trigonal Li-Fe-Rh-Al compound LiFeRh4Al6 in P-3m1, No. 164
functional: r2SCAN
volume: 13.2 Å³ per atom

Fe2TiSi in Fm-3m
functional: r2SCAN
volume: 11.2 Å³ per atom